Calculated properties

Task: estimate the PET-OMat-S (machine-learned potential) result for HgMgSeTe (#25).
Answer: bulk modulus 38 GPa

Q: What does PET-OMat-S (machine-learned potential) give for Mn3CoPdNi (P4mm)?
A: The bulk modulus is 160 GPa.

Task: estimate the PET-MAD-S 1.6 (machine-learned potential) result for Pb₃C₂Ge (#4).
Answer: bulk modulus 64 GPa

Q: What does MACE-MPA-0 (machine-learned potential) give for SnZr₂Hf₂O₁₀ (#166)?
A: The bulk modulus is 242 GPa.

Q: What does MACE-MPA-0 (machine-learned potential) give for ZnMg₆S₇ (#166)?
A: The bulk modulus is 72 GPa.

Q: What does MACE-MPA-0 (machine-learned potential) give for InGaBSb3 (Cm)?
A: The bulk modulus is 54 GPa.

Q: What does MACE-MPA-0 (machine-learned potential) give for Fe2Co4InAl (R-3m)?
A: The bulk modulus is 190 GPa.

Q: What does PET-MAD-S 1.6 (machine-learned potential) give for Pb₉Si₇ (#8)?
A: The bulk modulus is 46 GPa.